DFT results

crystal	space group	case	functional	atomic volume [A^3/atom]
Al₃As₂Sb	#156	+1% biaxial strain in the (10-10) plane	PET-OMat-S (machine-learned potential)	26.0
ordered In₀.₅Al₀.₅N	#122	+2.4% biaxial strain in the (001) plane	MACE-MPA-0+D3(BJ) (machine-learned potential)	12.8
La₂O₆RuTi	#123	-	DFT (PBEsol)	12.0
CNdRh₃	#221	-1.5% biaxial strain in the (001) plane	PET-OMat-S (machine-learned potential)	14.9